Calculations on a neutral C interstitial defect in D019 Co₃Pt (P6₃/mmc) (24-atom cell) with GGA-PBEsol yield a density of states within about 0.4 eV of the Fermi energy of 0.942 states/eV per atom, a spin polarization ratio near the Fermi energy of -52.38 %, a total spin moment per cell of 31.21 μB and a maximum site-projected spin moment of 1.791 μB.
Calculations on the (11-20) surface of SnGe3 (R-3) (10.3 Å film) with HSE yield a density of states within about 0.2 eV of the Fermi energy of 0.242 states/eV per atom.
Calculations on Cu at the Zn position in spinel Sc₂ZnO₄ (1 in 4) with r²SCAN+D3(BJ)-ATM yield a calculated largest energy gap near the Fermi level of 2.444 eV and a calculated E_LUMO − E_HOMO of 0.526 eV.
With GGA-PBEsol, we obtain for orthorhombic Pd₃Se(110) surface (Cmcm) (4.5 Å film) a density of states within about 0.2 eV of the Fermi energy of 1.184 states/eV per atom.
With WC, we obtain for rhombohedral ScInGaCrO₆ (R3) a calculated band gap of 1.26 eV.
Calculations on Sc at the Sn position in stannite-type Cu₂ZnSnS₄ (1 in 5) with r²SCAN yield a calculated largest energy gap near the Fermi level of 0.608 eV and a calculated E_LUMO − E_HOMO of 0.000 eV.
Calculations on tetragonal ScFeGe(100) surface (I4/mmm) (7.8 Å film) with r²SCAN (remark: doubtful: it includes the strain energy of another functional's geometry) yield a surface energy per unit area of 1.88 J m-2.
With GGA-PBEsol, we obtain for tetragonal Fr₄OCl₂(100) surface (I4/mmm) (5.8 Å film) an ionization potential of 2.33 eV.
Calculations on CrB-type TiB with rMS-RPBEl yield a density of states within about 0.2 eV of the Fermi energy of 0.491 states/eV per atom and a Fermi-surface average of vF of 4.043 10⁵ m/s.
With r²SCAN, we obtain for Mn4ZrTiSe8 (P-1) a density of states within about 0.4 eV of the Fermi energy of 0.293 states/eV per atom, a spin polarization ratio near the Fermi energy of 75.01 %, a maximum site-projected spin moment of 4.341 μB and a ΔE_mix vs. C2/m Mn₂TiSe₄ and C2/m Mn₂ZrSe₄ of 5.052 meV per atom.
Calculations on an atomically thin sheet of monoclinic TeSe₂ (C2/m) (1 layer) with DFT-LDA yield a CBM effective mass of 0.29 m0.
With GGA-PBEsol, we obtain for neutral interstitial Sb in triclinic In₇P₆Sb (P1) (28-atom cell, from the pure elements) (remark: doubtful) an E_form of 2.89 eV.